r2SCAN run on orthorhombic P1 Pt8 Y2 [Amm2] finished: unscreened free-carrier plasma energy ħω_p = 3.74 eV, lowest unscreened intraband plasma energy over electric-field directions = 3.23 eV, localized surface plasmon resonance quality factor −ε1/ε2 at 633 nm = 0.27, solar absorptivity of the opaque material = 37 %, T_lum (film thickness 10 nm) = 21 %, width of the photon-energy range with hyperbolic dispersion = 0.00 eV
r2SCAN run on tetragonal Co1 Fe1 Zn1 [I4mm] finished: NN Fe–Co separation = 2.41 angstrom, NN Co–Zn separation = 2.54 angstrom
r2SCAN run on tetragonal Sc1 Sn1 Y1 [I4/mmm] finished: total magnetic moment per atom = 0.30 μB/atom
r2SCAN run on orthorhombic Ni4 Y3 [Cmcm] finished: unscreened free-carrier plasma energy ħω_p = 2.49 eV, lowest unscreened intraband plasma energy over electric-field directions = 1.47 eV, energy of the lowest-lying plasmon = 13.13 eV, localized surface plasmon resonance quality factor −ε1/ε2 at 633 nm = 0.13, solar absorptivity of the opaque material = 39 %, T_lum (film thickness 10 nm) = 23 %
r2SCAN+U run on trigonal Br6 Ce1 K1 Mg1 [P-31c] finished: energy above the hull (EAH) = 31 meV/atom, density = 3.50 g/cm³
r2SCAN+rVV10 run on K5CuSb2 [R-3m] finished: electron occupation of the 5p subshell per antimony atom = 4.7, occupied Sb 5p band centre relative to the VBM = -0.98 eV
r2SCAN+rVV10 run on triclinic C₂₀H₁₆N₂O [P-1] finished: mean atoms-in-molecules (AIM) charge on C = 0.15 e, mean atoms-in-molecules (AIM) charge on H = 0.05 e, mean atoms-in-molecules (AIM) charge on O = -1.19 e, mean atoms-in-molecules (AIM) charge on N = -1.32 e
r2SCAN run on trigonal Ac1 Hf1 Ir1 O6 [P312] finished: electron DOS mass mde = 14 mₑ, conduction-band effective DOS at 300 K = 1.4e+21 cm^-3, spacing of the two lowest conduction bands in the spin channel of the CBM = 0.07 eV, hole eff. mass = 12 mₑ, mdh* = 13 mₑ, effective DOS Nv (T = 300 K) = 1.1e+21 cm^-3